Q: What does HSE give for Co substituting for Rh in a sheet of RhAlCl6 (1 in 4) (remark: doubtful: it includes the strain energy of another functional's geometry)?
A: The substitution energy E_sub is 0.18 eV.

Q: What does GGA-PBEsol give for Al3Pt3Zr2Hf (Amm2) (remark: doubtful: the cells may differ in a second way, such as a distortion that only some of them made, so their differences needn't come from the stated change)?
A: The R at 589 nm is 54.71 %, the optical constant n at 589 nm is 3.499, the 589 nm extinction coefficient is 3.265, the optical constant n at 193 nm is 1.603 and the 193 nm extinction coefficient is 2.222.

Q: What does HSE give for the point defect Ge_{As} (site 2 of 2) in ordered AlAs0.8Sb0.2 (Cm) (on 1 of 12 sublattice sites)?
A: The calculated largest energy gap near the Fermi level is 1.509 eV and the calculated gap between the highest occupied and lowest unoccupied levels is 0.000 eV.

Task: estimate the PET-OMAD-S (machine-learned potential) result for the point defect S_{C} in Ta2CN (P-6m2) (on 1 of 8 sublattice sites).
Answer: substitution energy E_sub -1.22 eV